| Formula | Case | Theory | Remark | Result |
|---|---|---|---|---|
| amorphous In-Ga oxide (In:Ga = 1:5) | O atom (bonded to 3 Ga; 2.70 Å from the defect) at an O vacancy holding one H (charge +1; as H on metal; the missing O was bonded to 3 Ga; nearest metals Ga at 1.8 Å, Ga at 1.9 Å, Ga at 2.2 Å, Ga at 3.6 Å and Ga at 3.8 Å) | r2SCAN meta-GGA | such values missed their lab check; a learned potential made the glass | ¹⁷O quadrupole coupling constant (C_Q) 5.97 MHz; quadrupolar asymmetry parameter η_Q 0.51 |
| amorphous In-Ga-Zn oxide (In:Ga:Zn = 2:1:3) | O atom (bonded to 3 Zn; 4.00 Å from the defect) at an O vacancy with two H 3.6 and 3.9 Å away (charge +2; as one H on metal and a hydroxyl; the missing O was bonded to 1 In and 3 Zn; the metals nearest to the vacant site are Zn at 1.7 Å, Zn at 2.2 Å, Zn at 2.2 Å, In at 2.5 Å and Zn at 3.0 Å) | HSE06 on r²SCAN geometries | such values missed their lab check; a learned potential made the glass | ¹⁷O quadrupole coupling constant (C_Q) -2.08 MHz |
| amorphous In-Ga oxide (In:Ga = 3:1) | O atom (bonded to 2 In and 1 Ga at 1.90 to 2.10 Å), defect-free, quenched sample 6 | HSE06 on r²SCAN geometries | such values missed their lab check; a learned potential made the glass | ¹⁷O quadrupole coupling constant (C_Q) 5.50 MHz |
| non-crystalline Ga₂O₃ | O atom (bonded to 3 Ga; 2.94 Å from the defect) at interstitial H (charge -1; as a hydroxyl; nearest metals Ga at 2.4 Å, Ga at 2.5 Å, Ga at 2.7 Å, Ga at 2.9 Å and Ga at 3.2 Å) | LAK on r²SCAN geometries | such values missed their lab check; a learned potential made the glass; metals trap two of the electrons; includes a lasting rearrangement of the glass | ¹⁷O quadrupole coupling constant (C_Q) 5.77 MHz |
| amorphous In-Zn oxide (In:Zn = 1:3) | O atom (bonded to 1 In and 4 Zn; 3.95 Å from the defect) at an O vacancy holding one H (charge -1; as H on metal; the missing O was bonded to 1 In and 3 Zn; nearest metals In at 1.5 Å, Zn at 1.8 Å, Zn at 1.9 Å, Zn at 2.2 Å and In at 3.3 Å) | HSE06 on r²SCAN geometries | such values missed their lab check; a learned potential made the glass; it may ionize in a larger cell; metals trap two of the electrons, and in HSE06 such forms are almost never as stable as charge +1; the sign means little, as η is near 1 | ¹⁷O quadrupole coupling constant (C_Q) -1.66 MHz |
| amorphous Ga-Zn-O with Ga:Zn = 5:1 | O atom (bonded to 2 Ga and 1 Zn; 3.09 Å from the defect) at interstitial H (charge -1; as a hydroxyl; nearest metals Zn at 2.2 Å, Ga at 2.6 Å, Ga at 2.7 Å, Ga at 2.8 Å and Ga at 2.9 Å) | LAK on r²SCAN geometries | such values missed their lab check; a learned potential made the glass; metals trap two of the electrons; includes a lasting rearrangement of the glass | ¹⁷O quadrupole coupling constant (C_Q) 5.45 MHz |
| amorphous In-Zn-O with In:Zn = 5:1 | O atom (bonded to 3 In and 1 Zn; 3.64 Å from the defect) at interstitial H (charge +1; as a hydroxyl; nearest metals Zn at 2.3 Å, In at 2.4 Å, In at 2.4 Å, In at 2.6 Å and In at 3.7 Å) | HSE06 on r²SCAN geometries | such values missed their lab check; a learned potential made the glass | ¹⁷O quadrupole coupling constant (C_Q) 2.97 MHz |
| amorphous In-Ga-Zn oxide (In:Ga:Zn = 3:2:1) | O atom (bonded to 2 In and 1 Ga at 1.80 to 2.09 Å), defect-free, quenched sample 8 | r2SCAN meta-GGA | such values missed their lab check; a learned potential made the glass | ¹⁷O quadrupole coupling constant (C_Q) 4.17 MHz; quadrupolar asymmetry parameter η_Q 0.18 |
| amorphous In-Zn-O with In:Zn = 1:5 | O atom (bonded to 5 Zn; 3.41 Å from the defect) at an O vacancy with one H 2.3 Å away (charge -1; as H on metal; the missing O was bonded to 1 In and 4 Zn; the metals nearest to the vacant site are Zn at 1.5 Å, Zn at 1.7 Å, Zn at 2.0 Å, Zn at 2.4 Å and In at 2.4 Å) | LAK on r²SCAN geometries | such values missed their lab check; a learned potential made the glass; it may ionize in a larger cell; metals trap two of the electrons, and in HSE06 such forms are almost never as stable as charge +1 | ¹⁷O quadrupole coupling constant (C_Q) -0.86 MHz |
| amorphous multicomponent oxide with In, Ga and Zn cations in a mole ratio of 1:2:1 | O atom (bonded to 2 In, 1 Ga and 1 Zn; 2.73 Å from the defect) at an O vacancy (charge 0; the missing O was bonded to 1 In and 2 Ga; nearest metals Ga at 1.5 Å, Ga at 1.6 Å, In at 2.3 Å, Zn at 2.9 Å and Zn at 2.9 Å) | HSE06 on r²SCAN geometries | such values missed their lab check; a learned potential made the glass | ¹⁷O quadrupole coupling constant (C_Q) 2.58 MHz |
| amorphous In-Zn oxide (In:Zn = 2:1) | O atom (bonded to 3 In and 1 Zn; 3.88 Å from the defect) at interstitial H (charge +1; as a hydroxyl; nearest metals Zn at 2.3 Å, In at 2.6 Å, In at 2.7 Å, In at 2.7 Å and In at 2.8 Å) | r2SCAN meta-GGA | such values missed their lab check; a learned potential made the glass; the structure isn't a minimum in HSE06 | ¹⁷O quadrupole coupling constant (C_Q) -2.40 MHz; quadrupolar asymmetry parameter η_Q 0.76 |
| amorphous In-Ga-O with In:Ga = 1:2 | O atom (bonded to 3 Ga; 2.69 Å from the defect) at interstitial H (charge -1; as H on metal; nearest metals Ga at 1.6 Å, Ga at 1.8 Å, Ga at 2.9 Å, Ga at 3.1 Å and In at 3.2 Å) | r2SCAN meta-GGA | such values missed their lab check; a learned potential made the glass; usually not the lowest form at this charge; includes a lasting rearrangement of the glass | ¹⁷O quadrupole coupling constant (C_Q) 6.00 MHz; quadrupolar asymmetry parameter η_Q 0.41 |
| amorphous multicomponent oxide with In, Ga and Zn cations in a mole ratio of 5:1:6 | O atom (bonded to 2 In and 1 Zn; 3.12 Å from the defect) at an O vacancy holding one H (charge -1; as H on metal; the missing O was bonded to 2 In and 1 Ga; nearest metals Ga at 1.6 Å, In at 1.7 Å, In at 2.4 Å, Zn at 3.3 Å and Zn at 3.7 Å) | r2SCAN meta-GGA | such values missed their lab check; a learned potential made the glass; it may ionize in a larger cell; metals trap two of the electrons, and in HSE06 such forms are almost never as stable as charge +1 | ¹⁷O quadrupole coupling constant (C_Q) 6.02 MHz; quadrupolar asymmetry parameter η_Q 0.52 |
| amorphous Ga-Zn-O with Ga:Zn = 2:1 | O atom (bonded to 3 Ga; 3.08 Å from the defect) at an O vacancy (charge 0; the missing O was bonded to 2 Ga and 1 Zn; nearest metals Ga at 1.4 Å, Zn at 1.7 Å, Ga at 1.8 Å, Zn at 3.3 Å and Ga at 3.5 Å) | LAK on r²SCAN geometries | such values missed their lab check; a learned potential made the glass | ¹⁷O quadrupole coupling constant (C_Q) 3.86 MHz |
| amorphous In-Zn oxide (In:Zn = 1:1) | O atom (bonded to 3 In; to 4 In without the defect; 3.28 Å from the defect) at an O vacancy (charge +2; the missing O was bonded to 4 In; nearest metals In at 2.3 Å, In at 2.5 Å, In at 2.7 Å, In at 2.8 Å and Zn at 3.1 Å) | r2SCAN meta-GGA | such values missed their lab check; a learned potential made the glass; includes a lasting rearrangement of the glass | ¹⁷O quadrupole coupling constant (C_Q) 5.47 MHz; quadrupolar asymmetry parameter η_Q 0.53 |
| amorphous multicomponent oxide with In, Ga and Zn cations in a mole ratio of 1:1:4 | O atom (bonded to 4 Zn; 3.53 Å from the defect) at interstitial H (charge -1; as a hydroxyl; nearest metals Zn at 2.3 Å, Zn at 2.5 Å, Zn at 2.5 Å, Zn at 2.6 Å and Ga at 2.9 Å) | r2SCAN meta-GGA | such values missed their lab check; a learned potential made the glass; it may ionize in a larger cell; metals trap two of the electrons, and in HSE06 such forms are almost never as stable as charge +1; includes a lasting rearrangement of the glass; the sign means little, as η is near 1 | ¹⁷O quadrupole coupling constant (C_Q) -1.87 MHz; quadrupolar asymmetry parameter η_Q 0.98 |